Simulation summary

According to DFT-PBEsol, the B20 MnSi (001) surface (9.0 Å thick layer) has a net spin moment of 0.76 μB/atom.
According to DFT-PBEsol, Pd$_{2}$GeSi [Pmn2$_{1}$] has a unit-cell edge length a of 3.459 Å, a length of lattice vector b of 5.702 Å, a cell length c of 6.158 Å, a calculated density of 8.573 g/cm^3, an average nearest-neighbor distance ⟨d$_{NN}$⟩ of 2.463 Å and a Pd–neighbour distance averaged over the 10 closest atoms of 2.691 Å.